Simulation summary

the reaction RuCp2* → Ru(Cp)* + (Cp)* on Ru(10-15) precovered with 11.8 H per nm² (1.69 nm² cell) was studied in rev-vdW-DF2 (remark: this method missed its lab check on clean surfaces' barriers; it binds differently on the clean surface), where its difference in gas-referenced transition-state energy between the covered and clean surfaces (covered − clean) equals 1.19 eV.
CH3CH2I* decomposition to CH2CH2I* and H* on the (111) face of rhodium carrying 1.9 acetylacetonate groups per square nanometer (1.57 nm² cell, acac: acetylacetonate) was studied in rev-vdW-DF2 (remark: this method missed its lab check on clean surfaces' barriers; the clean surface's cell may differ in width), where its difference in gas-referenced transition-state energy between the covered and clean surfaces (covered − clean) equals 0.91 eV.